First-principles data

We ran r2SCAN+rVV10 on Hf0.5Zr0.5O2 with the monoclinic P21/c structure, Ga acceptors on 6.25% of the cation sublattice, O-site vacancies (1.56%) providing charge compensation (coherent with the (001) plane of the polar phase at +2% biaxial strain, in its own most stable orientation, one SQS supercell (Hf15Zr15Ga2O63)) and found that its theoretical density is 7.774 g/cm³ and its effective polar optical phonon frequency is 342 cm-1.
We ran r2SCAN+rVV10 on SiCl4 adsorbed on hydroxylated monoclinic ZrO2(-111), with 4.5 bridging OH per nm² (coverage 0.75 per nm², intact) (remark: not checked against measurements; partly dissociated, with a bond stretched by over 18%; a bond of the surface opens) and found that its E_ads (negative for stable adsorption) is -2.27 eV.
When gas-phase CO⁺ formation via e⁻ + Mo(CO)3 → Mo(CO)2 + CO⁺ + 2e⁻ is calculated with r2SCAN-D4//ωB97X-D3(BJ) (remark: not checked against measurements; a ground state's spin is unsure), the thermodynamic threshold (T = 0 K) is 16.63 eV.
We ran r2SCAN+rVV10 on a Ge dopant on a Zn site in cubic ZnTe and found that its shortest Ge–Te bond length, q = +2 is 2.64 angstrom, its off-center displacement of Ge (charge state +2) is 0.03 angstrom, its shortest Ge–Zn bond length, q = -2 is 2.40 angstrom and its off-center displacement of Ge (charge state -2) is 0.91 angstrom.
When C_i migration in BN (No. 216) (path: the lowest for long-range travel, charge 0) is calculated with HSE06 (remark: not checked against measurements), the barrier height for migration is 1.91 eV.
When Nb on Si's site in 4H-SiC (P63mc) (on the quasi-cubic site of Si, net spin 1 μB at charge 0 and 2 μB at charge -1) is calculated with DD-r2SCAN (remark: such values missed their lab check), the emission FWHM at 0 K for hole capture in charge state -1 is 0.34 eV.
When Mo3S4 (R-3) (r2SCAN structure) is calculated with LAK + Boltzmann transport with a constant mean free path (remark: the same calculation in r2SCAN missed its lab check; the mean Hall coefficient's sign depends on the scattering that is assumed), the low-field ordinary Hall constant at 295 K for a field applied along the a direction (positive if hole-like) is -4.02 ×10⁻¹⁰ m³/C, the ordinary Hall resistivity per unit field ρH/B at 295 K for weak B along c (negative for electron-like conduction) is 2.68 ×10⁻¹⁰ m³/C and the orientationally averaged weak-field ordinary Hall coefficient at 295 K is -1.79 ×10⁻¹⁰ m³/C.
When BuOH adsorbed on β-Si3N4(0001) with 6.0 NH2 and 6.0 NH per nm² (molecular adsorption, coverage 0.67 nm⁻²) is calculated with r2SCAN+rVV10, the minimum H-bond length, adsorbate O-H···N (H···acceptor distance) is 1.83 angstrom, the largest change in oxygen-hydrogen bond length on adsorption is 0.028 angstrom and the largest Δr(C–C) upon adsorption is 0.011 angstrom.
We ran r2SCAN ΔSCF on r2SCAN+rVV10 geometries on a surface O atom (bonded to 2 Hf, and to C of the adsorbate; 0.6 Å below the adsorbate-free surface's top heavy atom) beside intact adsorbed CoCp(CO)2 on hydroxylated m-HfO2(-111) slab with 2.3 singly coordinated and 2.3 bridge-bonded OH groups per nm² of surface (adsorption density 0.76 nm⁻²) (remark: its lab check passed, but had no case like this; a bond of the surface opens; less sure, as electrons probably drifted into a level that the hole pulls down) and found that its oxygen 1s ionisation energy referred to the adsorbate-free surface's vacuum level after calibration against a single measured line is 536.68 eV, its ΔEB(O 1s) relative to the substrate line is 1.48 eV and its final-state contribution to the O 1s core-level shift relative to the substrate peak is 0.37 eV.
We ran PBEsol on r2SCAN geometries on glide on (111) with slip vector 1/6[11-2] in InSb (No. 216) (slip between the narrowly spaced planes (glide set), biaxial in-plane strain of +2%) (remark: not checked against measurements) and found that its unstable stacking-fault energy, relaxed only along the normal is 822 mJ/m² and its generalized stacking fault energy (GSFE) at the end of the slip path, relaxed only normal to the fault plane is 39.5 mJ/m².
When the reaction Ru(EtCp)(dmpd)* → Ru(cyclo[C(CHCH3)CHCHCHCH])(dmpd)* + H* on Ru(0001) precovered with 7.5 O per nm² (1.59 nm² cell, dmpd: 2,4-dimethylpentadienyl) is calculated with RPBE//rev-vdW-DF2 (remark: the barrier may be too high, as the path starts above the reactants' lowest state), the ΔETS relative to the clean surface (gas-phase reference for both) is 0.38 eV.
When missing O atom with F added, near the boundary of amorphous HfO2 on amorphous InGaZn4O7 (depth in a-InGaZn4O7 = 1.8 Å, relative to interface 1) is calculated with r2SCAN (remark: one site in one model; shallow levels aren't counted), the stable charge state q for any EF in the a-InGaZn4O7 gap is 1 e.
We ran LAK + Boltzmann transport with a constant mean free path on KPb2 (P63/mmc) (r2SCAN structure) (remark: not checked against measurements) and found that its three-axis average of the transverse orbital MR at a field-mean free path product of 100 T nm is 2.4 %, its three-axis average of the transverse orbital MR at a field-mean free path product of 1000 T nm is 58 %, its orbital contribution to the longitudinal magnetoresistance at Bλ = 100 T nm, averaged over x, y and z is 0.72 % and its orbital contribution to the longitudinal magnetoresistance at Bλ = 1000 T nm, averaged over x, y and z is 14 %.
We ran r2SCAN-D4/SMD//B3LYP-D4 on the aqueous cleavage of the Ga-O bond of Ga(OH)2(H2O)-OSi(OH)3 (a cluster model of a silicate of Ga) by acid hydrolysis with H3O⁺ (reactants plus 3 explicit H2O, etchant conc. 1 M, hydrolysis route) (remark: this method missed its lab check; includes the metal's uptake of water; the metal may hold too few waters; forms with a further bridge, which can be much lower, were left out) and found that its ΔG(separated reactants → reactant complex) at 25 °C is -13.3 kJ mol⁻¹, its Gibbs free energy of activation for Ga–O bond cleavage at 25 °C relative to the separated reactants is 14.6 kJ mol⁻¹ and its ΔG of the product complex vs. separated reactants (25 °C) is 2.3 kJ mol⁻¹.
We ran LDA on m-Hf0.5Zr0.5O2 (space group P21/c) with uncompensated oxygen vacancies at 3.12% of oxygen sites (coherent with the (001) plane of the polar phase at 0% biaxial strain, in its own most stable orientation, one SQS supercell (Hf16Zr16O62)) (remark: not checked against measurements) and found that its short lattice constant of the pseudocubic cell is 4.998 angstrom, its second-longest pseudocubic lattice parameter is 5.195 angstrom and its longest pseudocubic axis is 5.195 angstrom.
We ran r2SCAN+rVV10 on perovskite-type SrTiO3 with 1 Ti atom and 2 O atoms removed from a cell of 4 formula units (minimum-energy configuration among those examined, symmetry P1, at zero applied stress) (remark: not checked against measurements) and found that its avg. bond distance for Sr is 2.665 angstrom, its d_min of Sr bonds is 2.405 angstrom, its ECN of Sr is 8.2, its maximum atomic displacement of Sr relative to its ideal position is 0.29 angstrom, its avg. bond distance for Ti is 1.893 angstrom and its d_min of Ti bonds is 1.726 angstrom.
We ran transition-state theory with Eckart tunneling on ωB97M-V//ωB97X-D3(BJ) on the gas-phase oxidative addition WCp2 + H2O → WHCp2(OH) (remark: this method missed its lab check on rates; needs a change of spin, so may be far slower; may be far slower at low pressure; strong spin-orbit coupling is left out) and found that its log₁₀ reaction probability per collision (100 °C, singlet surface, high-pressure limit) is -9.4, its log₁₀ reaction probability per collision (200 °C, singlet surface, high-pressure limit) is -8.5, its log₁₀ reaction probability per collision (300 °C, singlet surface, high-pressure limit) is -7.9 and its log₁₀ reaction probability per collision (400 °C, singlet surface, high-pressure limit) is -7.4.
When zinc blende AlN with B on 25% of the cation sites (stress-free, one quasi-random Al36B12N48 cell) is calculated with HSE06 on r2SCAN+rVV10 geometries (remark: not checked against measurements), the relative energy with respect to the wurtzite phase is 70.9 meV per formula unit.
When the aqueous conversion of [YF(OH)(H2O)6]⁺ (dodecahedral, singlet) to [YF(OH)(H2O)5]⁺ (capped octahedral, singlet) (balanced with H2O(l)) is calculated with r2SCAN-D4/SMD//B3LYP-D4 with no outer waters (remark: not checked against measurements), the standard Gibbs free energy change at 25 °C is 1.8 kJ mol⁻¹.
When the reaction Si2H6* → 2 SiH3* on Si-terminated tetragonal MoSi2(112) precovered with 16.9 Si per nm² (in-plane cell area 1.24 nm²) is calculated with harmonic transition-state theory on rev-vdW-DF2 (remark: this method missed its lab check on clean surfaces' barriers; the surface itself rearranges; the layer rearranges into a lower form than its reference; the layer has a lower arrangement that the search missed; counts from the reactant's rearranged layer), the log10 kf(200 °C) in s⁻¹ is 3.3, the log10 kf(300 °C) in s⁻¹ is 4.7, the log10 kf(400 °C) in s⁻¹ is 5.8 and the log10 of the reverse rate constant in s⁻¹ at 300 °C, per site at unit coverages is -8.1.
When an unsupported nanowire of diameter 1.51 nm with its axis along [110], made of Ag (No. 225) (temperature 300 K, axial current flow, 30 atoms in the 1D unit cell) is calculated with PBEsol on rescaled r2SCAN geometries (remark: not checked against measurements), the ballistic conductance for a Fermi level shift of -0.2 eV is 20.8 G₀, the ballistic conductance for a Fermi level shift of -0.1 eV is 21.7 G₀, the ballistic conductance for a Fermi level shift of +0.1 eV is 20.3 G₀ and the ballistic conductance for a Fermi level shift of +0.2 eV is 19.2 G₀.
When one H2 molecule in OH-containing amorphous SiO2 (OH/Si molar ratio 1/6, cell composition Si36O75H6) (most stable site in a single supercell, center 3.14 Å from the nearest unperturbed host atom, shortest guest–host distance d(H–O) = 2.93 Å, static) is calculated with r2SCAN+rVV10 (remark: the glass is a bond-switching model), the total Bader charge of the molecule is 0.01 e, the molecular bond length is 0.747 angstrom, the maximum host-atom displacement is 0.03 angstrom and the strain energy E_strain of the host glass is 0.00 eV.
We ran r2SCAN-D4//ωB97X-D3(BJ) on the gas-phase ion-pair formation e⁻ + Zr(MeCp)2Me → Zr(MeCp)2⁺ + CH3⁻ + e⁻ (remark: not checked against measurements) and found that its thermodynamic threshold (T = 0 K) is 7.99 eV.
We ran optB88-vdW//rev-vdW-DF2 on the elementary step RuO3(OH)* → RuO3* + OH* on the Ru/Si-terminated (110) surface of RuSi in the CsCl structure type (remark: the same calculation in rev-vdW-DF2 missed its lab check; the surface itself rearranges; only an estimate, as no saddle converged; a reactant or product has no intact minimum) and found that its activation energy from the adsorbed reactant is 0.70 eV.